Computed values

Crystal, Space group, Case, Theory, Remark, Result
α-antimony(III) telluride, -, "As-for-Te substitution, on the 6c site with 3 Sb neighbours at a mean 3.00 Å", HSE06 hybrid DFT, this method missed its lab check, highest stable defect charge state 0.00 e; lowest stable defect charge state -1 e
B-Ta2O5, C2/c, Ga on Ta's site, HSE06 hybrid DFT, a further charge may be stable, highest stable defect charge state 0.00 e; lowest stable defect charge state -2 e
MgO, Fm-3m, In on Mg's site, r2SCAN with HSE06 band edges, a further charge may be stable; this method missed its lab check, highest stable defect charge state 1 e; lowest stable defect charge state 0.00 e
diamond-cubic Ge, Fd-3m, interstitial Na, DD-RSH-CAM, a lower state may be missing; this method missed its lab check, highest stable defect charge state 1 e; lowest stable defect charge state 0.00 e
zinc-blende ZnSe, F-43m, Ga on Zn's site, DD-RSH-CAM, a lower state may be missing; a charge may not be stable; a further charge may be stable; this method missed its lab check, highest stable defect charge state 1 e; lowest stable defect charge state -1 e
hexagonal La2O3, P-3m1, Ti on La's site, DD-RSH-CAM, a further charge may be stable; this method missed its lab check, highest stable defect charge state 1 e
h-BN, P63/mmc, Gd on B's site, r2SCAN+rVV10 with HSE06 band edges, -, highest stable defect charge state 1 e; lowest stable defect charge state -1 e
α-stannous oxide, -, interstitial F atom, DD-RSH-CAM, a lower state may be missing; this method missed its lab check, highest stable defect charge state 1 e; lowest stable defect charge state -1 e
ordered Hf0.5Zr0.5O2, P21, "Ti-for-Hf substitution, an ordered alloy", HSE06 hybrid DFT, the carriers may be the host's own; a charge may not be stable; this method missed its lab check, highest stable defect charge state 2 e
alpha-arsenic tritelluride, C2/m, "O-for-Te substitution, on the 4i site with 3 As neighbours at a mean 2.82 Å", r2SCAN+rVV10 with HSE06 band edges, a lower state may be missing; a charge may not be stable; a further charge may be stable; this method missed its lab check, highest stable defect charge state 0.00 e; lowest stable defect charge state -2 e
4H-SiC, P63mc, "Mg on C's site, on the 2a site with 4 Si neighbours at a mean 1.89 Å", HSE06 hybrid DFT, a further charge may be stable, highest stable defect charge state 4 e; lowest stable defect charge state 0.00 e
anatase TiO2, I41/amd, N on O's site, r2SCAN with HSE06 band edges, a further charge may be stable; this method missed its lab check, highest stable defect charge state 5 e; lowest stable defect charge state -1 e
rutile stannic oxide, P42/mnm, interstitial Al atom, HSE06 hybrid DFT, a further charge may be stable; a lower state may be missing; this method missed its lab check, highest stable defect charge state 3 e; lowest stable defect charge state 0.00 e
YAG (yttrium aluminum garnet), Ia-3d, interstitial Ru atom, r2SCAN with HSE06 band edges, a lower state may be missing; a further charge may be stable, highest stable defect charge state 5 e; lowest stable defect charge state 0.00 e
wurtzite GaN, P63mc, Se on N's site, r2SCAN with HSE06 band edges, a further charge may be stable; this method missed its lab check, highest stable defect charge state 1 e; lowest stable defect charge state 0.00 e
B4C, Cm, interstitial Zn, HSE06 hybrid DFT, a lower state may be missing; this method missed its lab check, highest stable defect charge state 2 e; lowest stable defect charge state -2 e